Simulation summary

caesium lead bromide (I4/mcm), ε_biax = +1.6% in the (110) plane by DFT (LDA) (remark: doubtful) -> average high-frequency dielectric constant 4.507, orientationally averaged refractive index in the long-wavelength limit 2.123
HfNbWC2 (R3m) by SevenNet-0 (machine-learned potential) -> elastic constant C44 95.24 GPa, VRH Poisson's ratio 0.368, polycrystalline P-wave velocity 5.783 km/s, polycrystalline transverse sound velocity 2.640 km/s, Debye characteristic temperature from elastic data 373.2 K
Ni₄Zn₃Al (I4/mmm), pressure: 7.5 GPa by HSE03 -> calculated VBM–CBM gap 0.00 eV
BaMo₂O₄ (Imma) by WC -> net magnetization 0.00 μB per atom
Ba2TiMnSe6 (P-3m1), +0.75% biaxial strain in the (0001) plane by hybrid DFT (HSE06) (remark: not the ground state) -> net magnetization 0.30 μB per atom
LaPt₂In₂B (P4/mmm) by hybrid DFT (HSE06) -> E_form -0.60 eV atom⁻¹
LiCuSc₂Se₄ (I4̄2m), sheared by +3.6% between the [100] and [001] axes by DFT-PBEsol (remark: without LO-TO splitting) -> ω_max(Γ) 324 1/cm
AuGaO₂ (P6₃/mmc) by optB88-vdW -> electronic density of states near the Fermi level (within about 0.2 eV) 0.107 states/eV per atom
In₂Al₂SbAs₃ (Cm) by DFT-PBEsol (remark: doubtful: the gap is so narrow that the bands may be inverted) -> m_e* 0.04 mₑ
α-PbO2-type tin(IV) oxide (Pbcn) by DFT-PBEsol (remark: without LO-TO splitting) -> ω_max(Γ) 713 1/cm; vs measured: SnO2 (rutile, P42/mnm): highest zone-centre phonon = 776 cm⁻¹ (B2g Raman)
Na₂ZnGeSeS₃ (Cm) by PET-OMAD-S (machine-learned potential) -> shear modulus (VRH average) 12.90 GPa, VRH Young's modulus 34.79 GPa, VRH Poisson's ratio 0.348, polycrystalline P-wave velocity 4.034 km/s, polycrystalline transverse sound velocity 1.945 km/s, Debye characteristic temperature from elastic data 232.8 K
Sc₃RuAg₂ (P4/mmm) by PET-OMat-S (machine-learned potential) -> atomic volume 19.0 Å^3/atom